Calculated properties

Within LC-ωPBE-D3(BJ)/SMD//B3LYP-D4, the Si(NH₂)₃-NH₂ + HF reaction in water (Si–N bond breaking, silicon nitride cluster model) (3 additional explicit water molecules, 1 M etchant, associative mechanism) (remark: this method missed its lab check) is found to have a ΔGRC relative to isolated reactants (T = 25 °C) of -9.1 kJ/mol, a ΔG_TS1 relative to the sum of the isolated reactants (Si–F bond making, T = 25 °C) of 5.8 kJ/mol, a Gibbs free energy of the intermediate (adduct) relative to the separated reactants at 25 °C of -52.5 kJ/mol, a Gibbs energy of the Si–N cleavage transition state (TS2) at 25 °C measured from the reactants at infinite separation of -29.1 kJ/mol and a Gibbs free energy of the product complex relative to the separated reactants at 25 °C of -96.3 kJ/mol.
Within DLPNO-CCSD(T)/CBS//B3LYP-D4 plus ωB97M-V/SMD solvation, the acid-hydrolytic rupture of the Si–N linkage of Si(NHSiH₃)₂(NH₂)-NH₂ (a molecular model of silicon nitride) by H₃O⁺ in aqueous media (3 additional explicit water molecules, 1 M etchant, associative mechanism) (remark: this method missed its lab check) is found to have a ΔGRC relative to isolated reactants (T = 25 °C) of -14.6 kJ/mol, a Gibbs free energy of the first intermediate (adduct) relative to the separated reactants at 25 °C of -8.0 kJ/mol, a Gibbs free energy of the second intermediate (adduct) relative to the separated reactants at 25 °C of 4.8 kJ/mol, a ΔG(TS3, 2 H transfers) vs. separated reactants at 25 °C of 7.2 kJ/mol, a relative Gibbs energy of intermediate 3 (adduct, 25 °C, separated reactants = 0) of -55.8 kJ/mol and a G(TS4) − G(separated reactants) for Si-N cleavage at 25 °C of -40.8 kJ/mol.
the aqueous cleavage of the Si-O bond of Si(OH)-O at a corner of the cube Si8O12, whose other corners bear H (a cluster model of SiO2) by HF with H3O⁺ (microsolvated by 3 additional H2O, c(preassociated etchant) = 1 mol/L, associative path) was studied in PBE0-D3(BJ)/SMD//B3LYP-D4 (remark: this method missed its lab check), where its ΔGRC relative to isolated reactants (T = 25 °C) equals 22.7 kJ/mol, its Gibbs free energy of the first transition state (Si-F bond formation and H transfer) relative to the separated reactants at 25 °C equals 90.4 kJ/mol, its Gibbs free energy of the first intermediate (adduct) relative to the separated reactants at 25 °C equals 36.9 kJ/mol, its Gibbs free energy of the second intermediate (adduct) relative to the separated reactants at 25 °C equals 55.4 kJ/mol, its Gibbs energy of the third activated complex (breaking of the Si-O bond and transfer of H) minus that of the separated reactants at 25 °C equals 67.2 kJ/mol and its Gibbs free energy of the product complex relative to the separated reactants at 25 °C equals 11.4 kJ/mol.
the Si–Ge bond-breaking reaction in the etching of SiGe by aqueous OH⁻ with N(CH₃)₄⁺, modeled by the Si(GeH₃)(OH)₂-GeH₃ cluster (microsolvated by 3 additional H2O, c(preassociated etchant) = 1 mol/L, associative path) was studied in ωB97M-V/SMD//B3LYP-D4 (remark: this method missed its lab check), where its ΔGRC relative to isolated reactants (T = 25 °C) equals -21.2 kJ/mol, its ΔG_TS1 relative to the sum of the isolated reactants (Si–O bond making, T = 25 °C) equals 29.2 kJ/mol, its Gibbs free energy of the first intermediate (adduct) relative to the separated reactants at 25 °C equals -13.4 kJ/mol, its Gibbs energy of the Si–Ge cleavage transition state (TS2) at 25 °C measured from the reactants at infinite separation equals -10.5 kJ/mol, its relative Gibbs energy ΔG of INT2 (bond cleaved, incoming group bound to the central atom, 25 °C, separated reactants as zero) equals -53.8 kJ/mol and its relative Gibbs energy of the third transition state (hydrogen transfer, 25 °C, separated reactants = 0) equals -37.4 kJ/mol.